First-principles data

r2SCAN+rVV10//rev-vdW-DF2 predicts that the reaction MoH2Cp2* → MoH2(Cp)* + (Cp)* on Mo(110) (remark: this method puts whole depositions too far uphill; an adsorbate's ring lies on the surface, and has nearly left its metal) has a reaction energy relative to isolated adsorbed species, without coadsorbate interactions of -0.38 eV.

HSE06 ΔSCF on r2SCAN+rVV10 geometries gives a Cl atom (in ClHOTi; bonded to Ti) of the adsorbed product of the step (O)2TiCl2* + H2O → (O)2TiCl(OH)* + HCl (earlier: TiCl4 binds at O-H and loses Cl as HCl, then the grafted group loses Cl as HCl to another O-H) on OH-terminated anatase TiO2(001) (4.7 terminal OH nm⁻²) (coverage 0.78 × 10¹⁴ cm⁻²) (remark: its lab check passed, but had no case like this; the real surface's full reconstruction is left out; the product may have lower forms) a binding energy Eb of the chlorine 2p3/2 level with respect to the vacuum level of the surface without adsorbates (calibrated to one measured line) of 204.29 eV.

r2SCAN+rVV10//rev-vdW-DF2 predicts that the reaction Al(N(CH3)2)2F* → Al(N(CH3)2)2* + F* on Al-terminated Ni2Al3(10-11) (remark: the same calculation in rev-vdW-DF2 missed its lab check) has an activation barrier relative to the adsorbed reactant of 1.26 eV and an ETS relative to the gas-phase reactant of -2.31 eV.

GGA-PBEsol gives randomly placed Ar atoms on W sites in cubic tungsten (Im-3m) (defect-to-lattice-site ratio 6.0:100) a typical dNN(Ar–Ar) of 2.95 Å, a typical interatomic distance from argon to the closest tungsten atom of 2.58 Å and a typical dNN(W–W) of 2.68 Å.

harmonic transition-state theory on optB88-vdW//rev-vdW-DF2 gives the ligand-dissociation step Ni(cyclo[CCHCHCHCH])(CH2CHCH2)* ⟶ Ni(CH2CHCH2)* + cyclo[CCHCHCHCH]* at the Ni(111) surface (remark: the same calculation in rev-vdW-DF2 missed its lab check on barriers; an adsorbate's ring lies on the surface, and has nearly left its metal; no saddle, and the path may rise further) a lg(k_fwd/s⁻¹) at 200 °C of 4.7, a lg(k_fwd/s⁻¹) at 300 °C of 6.4 and a lg(k_fwd/s⁻¹) at 400 °C of 7.4.

r2SCAN-D4//ωB97X-D3(BJ) gives the gas-phase dissociative ionization e⁻ + Y(iPr-fmd)3 → Y(iPr-fmd)2⁺ + iPr-fmd + 2 e⁻ (iPr-fmd: N,N'-diisopropylformamidinato) (remark: not checked against measurements) a thermodynamic energy threshold E_thr at 0 K of 9.02 eV.

optB86b-vdW gives SnSSe (Se-Sn-S from the top) on GaSe in the AbbA BaC stacking (stacking sequence read from the bottom up, capital letters denote anions, lattice-matched by strain) (remark: not checked against measurements) a valence band maximum with respect to the top-surface vacuum level of -5.697 eV and a conduction band minimum relative to the top vacuum level of -5.309 eV.

r2SCAN on r2SCAN+rVV10 geometries gives a surface Hf atom (bonded to 5 O and N, and to N of the adsorbate; 1.2 Å below the adsorbate-free surface's top heavy atom) beside intact adsorbed pyridine on aminated monoclinic HfO2(001), with 3.8 bridging NH2 and 3.8 bridging OH per nm² (coverage 0.95 per nm²) (remark: the surface is metastable, as it has a lower form) an initial-state Bader charge of Hf (no core hole) of 2.60 e and a final-state partial charge on Hf from Bader analysis, including the charge of the core hole of 2.73 e.

r2SCAN+rVV10 with HSE06 band edges predicts that Rh replacing Al (RhAl) in tetragonal Al2SbAs (P-4m2) (chemically ordered alloy) has a zero-phonon line (ZPL) for electron capture at q = +1 of 0.99 eV, a reorganisation energy λ for electron capture by a centre of charge +1 of 0.14 eV, an average phonon energy for electron capture in charge state +1 of 27 meV, a lower bound on the electron–phonon coupling strength (Huang–Rhys S) for electron capture at defect charge +1 of 5.2, a classical barrier height Eb for radiationless electron capture at defect charge +1 of 1.25 eV and a luminescence band width at 300 K for capture of an electron by the defect with charge +1 of 0.21 eV.

PBEsol with a finer k-mesh on r2SCAN+rVV10 geometries predicts that the short-circuited WSi2/o-HfO2/WSi2 heterostructure (polar Pca2_1 phase, Si-terminated electrodes, all layers (001)-oriented) (8 cation planes thick, tetragonal WSi2 strained to fit the film, abrupt single-domain model, polarization counted from cubic fluorite) (remark: the same calculation in HSE06 missed its lab check) has a Schottky barrier for holes ΦBp (P toward the contact) of 2.00 eV.

r2SCAN-D4/SMD//B3LYP-D4 gives the aqueous cleavage of the Si-N bond of SiF2-NH in the ring SiF2NH(SiH2NH)2 (a cluster model of silicon nitride) by water (helped by H3PO4) (3 further explicit waters, etchant at 1 mol/L, associative path) (remark: this method missed its lab check; ωB97M-V's Si-N barriers are far below those from measured etch rates) a Gibbs free energy barrier at 25 °C (largest rise from the reactants or any preceding minimum) of 72.6 kJ mol⁻¹ and a log10(k_Eyring/s⁻¹) per bond at 25 °C with 1 mol/L etchant of 0.1.

GGA-PBEsol gives randomly placed S atoms on Ir sites in Ir (Fm-3m) (2.9 per 100 lattice sites) (remark: not fully relaxed) an RMS atomic displacement from lattice sites of 0.10 Å and a maximum principal strain across cells, referenced to the volume-matched perfect crystal, with an uncertainty of up to 2 percentage points of 0.1 %.

PBEsol on HSE06 geometries predicts that Nb replacing Si (NbSi) in 4H-silicon carbide (P63mc) (4H polytype, charge 0, spin 1/2, on the quasi-cubic site of Si, about C1 symmetry, nucleus: Si with 4 C at 1.85 to 1.89 Å, 3.16 Å from the atom with the most spin) (remark: not fully relaxed) has a N↑ − N↓ in the atom's Voronoi cell of 0.017 electrons.

G₀W₀@r2SCAN + r2SCAN relaxation energies predicts that vanadium (V, which isn't a vacancy) on Ga's site in GaAl7N8 (Cm) (an ordered alloy) (remark: less sure for a partly filled d or f shell; the host's gap may be too narrow; not converged with the cell's size; not checked against measurements) has a trap level Et − Ev (2+/+) of 1.83 eV.

LAK + defect scattering theory gives an interstitial C atom paired with an Al vacancy (C_i–Vac_Al) in tetragonal vanadium trialuminide (I4/mmm) (vacancy at the 2b Wyckoff position of Al, Strukturbericht D0_22) (remark: not checked against measurements; only the initial slope, as a whole at.% may add far less; may not be converged with the k-points) a direction-averaged residual resistivity per atomic percent in the dilute limit of 97.6 μΩ cm per at.%.

ωB97M-V/SMD//B3LYP-D4 with 12 explicit outer waters plus a DLPNO-CCSD(T) correction found without them gives the aqueous equilibrium [Pd(SO4)(H2O)3] ⇌ [Pd(SO4)(OH)(H2O)2]⁻ + H⁺ (ligand, in any protonation state: sulfate) (remark: the same calculation in ωB97M-V/SMD missed its lab check; the method's mean absolute error on like measurements is 1.9 log units) a −log₁₀ Ka (T = 25 °C) of 7.4.

PBE0-D3(BJ) on r2SCAN+rVV10 geometries gives one Kr atom in amorphous Sc2O3 network (min.-energy site, 1 cell, d(center–nearest atom) = 0.6 Å in pristine glass, min. contact d(Kr···Sc) = 2.86 Å) (remark: not checked against measurements; a learned potential made the glass; bonds of the glass change) an E(host + dissolved gas) − E(host) − E(free gas) of 1.20 eV.

LAK with a full core hole on r2SCAN geometries predicts that an O atom (neighbours Zn at 1.82 Å (which has 3 O), Zn at 1.93 Å (4 O), Zn at 1.95 Å (5 O); 3.61 Å from the defect) at an O vacancy (charge +2; the missing O was bonded to 2 Ga and 2 Zn; nearest metals Zn at 2.1 Å, Ga at 2.5 Å, Ga at 2.6 Å, Ga at 2.6 Å and Zn at 2.7 Å) in amorphous Ga-Zn-O with Ga:Zn = 1:2 (1 eV smearing, energy calibration from the experimental ZnO peak position) (remark: such values missed their lab check; a learned potential made the glass) has an O K-edge absorption threshold (taken at a cross-section of 0.25 Mb) of 531.27 eV, an O K-edge XAS centroid (528–548 eV) of 538.59 eV, an O K-edge XAS peak position (1st of 3 peaks) of 533.0 eV, an energy position of oxygen K-edge XANES peak 2 of 3 of 536.5 eV and an energy position of peak 3 of 3 in the O K-edge absorption spectrum of 546.3 eV.

r2SCAN-D4/SMD//B3LYP-D4 predicts that the aqueous cleavage of the Si-C bond of SiH-CH2 at a corner of the cage Si4(CH2)6, whose other corners bear H (a cluster model of SiC) by HF (3 additional explicit waters, 1 M etchant, alternative (not the lowest) path, dissociative mechanism) (remark: this method missed its lab check) has a Gibbs free energy barrier at 25 °C (largest rise from the reactants or any preceding minimum) of 184.4 kJ mol⁻¹.

harmonic transition-state theory on r2SCAN+rVV10//rev-vdW-DF2 predicts that the reaction Rh(EtCp)(cod)* → Rh(cyclo[CH2CH2CHCHCH2CHCHCH])(EtCp)* + H* on Rh(111) precovered with 10.2 H per nm² (1.57 nm² cell, cod: 1,5-cyclooctadiene) (remark: the same calculation in rev-vdW-DF2 missed its lab check on clean surfaces' barriers; the slab's lower magnetic state isn't used; may be too fast, as any rise to the separated fragments isn't counted) has a lg(k_fwd/s⁻¹) at 200 °C of 8.2, a lg(k_fwd/s⁻¹) at 300 °C of 9.0 and a lg(k_fwd/s⁻¹) at 400 °C of 9.6.

GGA-PBEsol gives orthorhombic rhodium silicide Rh2Si (Pnma) (Co2Si structure with b < a < c, sheared on the (010) plane in the [001] direction, remaining stresses relaxed to zero) a τ_true at shear strain γ = 15.3% of 11.0 GPa and a τ_true at shear strain γ = 17.5% of 10.6 GPa.

r2SCAN+rVV10 predicts that an F atom (bonded to Mo; 3.0 Å above the adsorbate-free surface's top heavy atom) of intact adsorbed MoF6 on pristine CoSi2(111) terminated by a complete Si–Co–Si triple layer (coverage 0.91 × 10¹⁴ cm⁻²) (remark: partly dissociated, with a bond stretched by over 18%; at best metastable, as a reacted form is lower) has a d_F-Mo of 1.85 Å.

ωB97X-D3(BJ) predicts that the TS of the protolysis ZrCl4(g) + HN(CH3)2(g) → Zr(N(CH3)2)Cl3(g) + HCl(g) (S = 0 pathway) has a magnitude of ν_imag of 48 1/cm and a Hirshfeld charge of the first reactant fragment of -0.09 e.

r²SCAN gives N_O point defect close to the interface of amorphous HfO2 on amorphous InGaZn4O7 (0.2 Å into the amorphous InGaZn4O7 from interface 2, at a site bonded to 2 Hf + 1 Zn, Fermi level at the VBM of amorphous InGaZn4O7, against N2 molecules and O2 molecules) (remark: one site in one model; not checked against measurements) a formation energy of the +2 charge state of 2.48 eV, a formation energy of the +1 charge state of 3.69 eV, a formation energy of the 0 charge state of 5.13 eV and a formation energy of the -1 charge state of 6.93 eV.